Calculated properties

Q: What does r2SCAN+D3(BJ) give for a two-dimensional structure of S4 Sb6 Se2 Te3 (No. 8) (1 ML) (remark: doubtful)?
A: The ionization potential is 5.12 eV.

Task: estimate the r²SCAN result for Ca3Mn2CoRu3P6 (F222) (remark: doubtful: it includes the strain energy of another functional's geometry).
Answer: mixing enthalpy with respect to I-4m2 CaMnRuP₂ and I-4m2 CaCoRuP₂ 11.46 meV per atom

Task: estimate the r²SCAN result for Ga1 Pt3 (No. 140).
Answer: electronic DOS in a window of about ±0.4 eV centered on the Fermi energy 0.511 states/eV per atom

Task: estimate the r²SCAN result for the N_S defect (next to 4 Cd) in ordered Cd₀.₈Zn₀.₂S (No. 82) (doped with 6.67% nitrogen) (remark: doubtful: the moment doesn't fit the electron count, so bands are partly filled on this k-mesh).
Answer: M_tot per cell 0.778 μ_B and maximum local spin moment 0.213 μ_B

Task: estimate the PET-MAD-S 1.6 (machine-learned potential) result for the P_S defect in ordered LaSe₀.₅S₀.₅ (No. 123) (on 1 of 8 sublattice sites).
Answer: substitution energy 0.92 eV

Q: What does r²SCAN give for the (001) surface of Al2V2O7 (C2/c) (4.8 Å film)?
A: The ionization potential is 5.29 eV.

Q: What does mBEEF give for the Mn_Mg defect (next to 5 Au, 3 In and 6 Mg) in Au3 In1 Mg4 (No. 166) (doped with 6.25% manganese)?
A: The electronic DOS in a window of about ±0.4 eV centered on the Fermi energy is 0.294 states/eV per atom, the spin polarisation near the Fermi level is -9.35 %, the M_tot per cell is 3.846 μ_B and the maximum local spin moment is 4.087 μ_B.

Task: estimate the r²SCAN result for the (100) Co1 Mo1 Rh2 surface (No. 139) (slab thickness = 5.6 Å).
Answer: average nearest-neighbor distance 2.603 angstrom, film thickness (nucleus to nucleus) 3.744 angstrom and shortest interatomic distance 2.561 angstrom

Q: What does PBEsol give for the (0001) surface of Mg3Zr4 (P63/m) (9.9 Å film)?
A: The electronic DOS in a window of about ±0.2 eV centered on the Fermi energy is 1.066 states/eV per atom.

Q: What does SevenNet-l3i5 (machine-learned potential) give for the (110) surface of Mn2IrSi (F-43m) (8.1 Å film)?
A: The surface energy is 1.83 J m-2.

Task: estimate the PBEsol result for the Pb_Nb defect in niobium monosulfide (No. 164) (on 1 of 18 sublattice sites).
Answer: electronic DOS in a window of about ±0.4 eV centered on the Fermi energy 0.580 states/eV per atom

Q: What does PBEsol give for the neutral P_Ga defect (site 4 of 5) in Al1 Ga5 P1 Sb5 (No. 1) (24 atoms per supercell)?
A: The calculated occupied-unoccupied gap is 0.000 eV.

Task: estimate the PBEsol result for the (001) C4 Nb1 Zr4 surface (No. 87) (slab thickness = 7.0 Å).
Answer: surface energy 1.83 J m-2

Task: estimate the r²SCAN result for the (11-20) Hf1 N3 Nb1 Ti1 surface (No. 156) (slab thickness = 9.3 Å).
Answer: work function φ 3.10 eV

Q: What does HSE06 give for NbMoAlC (P63mc)?
A: The electronic DOS in a window of about ±0.4 eV centered on the Fermi energy is 0.352 states/eV per atom.

Task: estimate the PBEsol result for the (11-20) Al1 Ga2 Ni4 Y1 surface (No. 166) (slab thickness = 4.0 Å).
Answer: work function φ 4.37 eV

Task: estimate the PBEsol result for the (010) ordered Cd₀.₂Hg₀.₈S₀.₂Se₀.₈ surface (No. 44) (slab thickness = 6.5 Å).
Answer: surface energy 0.26 J m-2

Task: estimate the mBEEF result for the Se_Ga defect in zinc-blende gallium nitride (No. 216) (on 1 of 16 sublattice sites).
Answer: M_tot per cell 1 μ_B and maximum local spin moment 0.401 μ_B

Task: estimate the TM result for the neutral Hᵢ defect in tricalcium uranate (No. 148) (vs. pure elements, 40 atoms/cell) (remark: doubtful: it includes the strain energy of another functional's geometry).
Answer: energy of formation 0.34 eV

Task: estimate the r2SCAN+SOC result for the (101) surface of Hf2TiRh3 (P4/mmm) (8.8 Å film).
Answer: work function φ 3.98 eV

Task: estimate the PBEsol result for Au5 La1 Y4 (No. 123).
Answer: incompressibility 92 GPa

Task: estimate the PBEsol result for Au7 In2 Sb2 Zn1 (No. 69) (remark: doubtful: it relaxed to a cell whose proportions differ from the given one's by over 8%).
Answer: electronic DOS in a window of about ±0.4 eV centered on the Fermi energy 0.357 states/eV per atom

Task: estimate the SevenNet-l3i5 (machine-learned potential) result for the Nb_Cr defect in Au1 Cr1 Se4 (No. 10) (on 1 of 4 sublattice sites).
Answer: substitution energy -0.53 eV

Q: What does HSE06 give for the Cl_N defect (next to 6 Hf) in Hf4 N6 Ti1 Zr1 (No. 2) (on 1 of 12 sublattice sites)?
A: The electronic DOS in a window of about ±0.4 eV centered on the Fermi energy is 0.277 states/eV per atom.